Computed values

| Compound | Symmetry | Functional | ΘD (elastic) [K] |
|---|---|---|---|
| SrAlGaB₂O₇ | No. 146 | MACE-MPA-0 (machine-learned potential) | 413.6 |
| cesium thallium iodide CsTl₂I₃ | No. 164 | WC | 97.04 |
| ordered Sn₀.₂Ge₀.₇Si₀.₁ | No. 44 | PET-OMAD-S (machine-learned potential) | 283.3 |
| TaIr₂Ga intermetallic | No. 139 | GGA-PBEsol | 304.4 |
| Ca2HfSnO6 | C2/m | GGA-PBEsol | 531.4 |
| K₄NiSb₂S₈ | No. 2 | GGA-PBEsol | 160.1 |
| Al₄NP₂As | No. 38 | GFN1-xTB (tight binding) | 416.2 |
| NaGeP | P3m1 | LDA | 347.3 |
| strontium nickel silicide SrNi₂Si | No. 166 | HSE06 | 331.9 |
| Cu₂GeSTe₂ | No. 44 | HSE06 | 248.7 |
| MoIr₂Al intermetallic | No. 123 | HSE06 | 482.3 |
| Nb₅Cr intermetallic | No. 65 | PET-OMat-S (machine-learned potential) | 221.6 |